DFT (PBEsol) predicts that a Gd substitutional on Zr in monoclinic ZrO<sub>2</sub> (1 in 8) has a substitutional energy of 2.7 eV.
BEEF-vdW gives a Bi substitutional on Si (site 1 of 4) in ordered W<sub>0.5</sub>Mo<sub>0.5</sub>Si<sub>2</sub>C<sub>3</sub> [P3m1] (1 in 16) (remark: doubtful: it includes the strain energy of another functional's geometry) a substitutional energy of 4.8 eV.
DFT (PBEsol) gives a Ga substitutional on Ge (site 2 of 3) in Ge<sub>3</sub>Zr<sub>2</sub>TiO<sub>9</sub> [P3] (1 in 9) a substitutional energy of 0.7 eV.
r2SCAN+D3(BJ)-ATM predicts that an As substitutional on Te in WSTe [P-6m2] (1 in 8) has a substitutional energy of 0.3 eV.
MACE-MPA-0 (machine-learned potential) predicts that an In substitutional on Sn (next to 1 Ge and 3 Sn) in Sn<sub>5</sub>Ge<sub>7</sub> [P3] (1 in 15) has a substitutional energy of 0.3 eV.
DFT (PBEsol) predicts that a Te substitutional on Ge in cubic antiperovskite Ca<sub>3</sub>GeO [Pm-3m] (1 in 8) (remark: doubtful: it includes the strain energy of another functional's geometry) has a substitutional energy of -0.4 eV.
r2SCAN+rVV10 predicts that a Co substitutional on Ni in Nb<sub>3</sub>Ni [Pm-3n] (1 in 8) has a substitutional energy of 0.2 eV.
DFT-LDA gives an In substitutional on Ir in Mo<sub>3</sub>Ir [Pm-3n] (1 in 8) (remark: doubtful: it includes the strain energy of another functional's geometry) a substitutional energy of 1.2 eV.
rSCAN gives a Ru substitutional on Ge in ilmenite-type MgGeO<sub>3</sub> (1 in 8) (remark: doubtful: it includes the strain energy of another functional's geometry) a substitutional energy of 2.9 eV.
r2SCAN+D3(BJ) predicts that a S substitutional on Se (next to 1 Hf and 2 Sn) in Hf<sub>2</sub>ZrSn<sub>2</sub>Se<sub>10</sub> [P-1] (1 in 20) has a substitutional energy of -0.3 eV.
MACE-MPA-0 (machine-learned potential) gives a Zn substitutional on Ge in Pd<sub>2</sub>Ge [I4/mmm] (1 in 8) (remark: doubtful) a substitutional energy of 0.2 eV.
rMS-RPBEl gives a Ga substitutional on N in CuBC<sub>4</sub>N<sub>4</sub> [P-43m] (1 in 16) (remark: doubtful: it includes the strain energy of another functional's geometry) a substitutional energy of 3.8 eV.